We ran DFT-PBE on a free-standing 2D crystal of Cd1 Cl8 Pb1 Sn2 and found that its electron affinity (EA) is 4.08 eV.
When monoclinic Al3 Cu4 (space group C2/m) is calculated with DFT-PBEsol, the formation enthalpy is -0.16 eV atom⁻¹.
We ran HSE06@PBE on monoclinic Bi1 S1 Sb1 Se1 Te1 (space group P2/m) and found that its computed VBM–CBM gap is 1.02 eV.
When orthorhombic Fe2 Pb1 S3 (space group Cmcm) is calculated with DFT-PBEsol, the net magnetic moment μ is 0.30 Bohr magnetons per atom.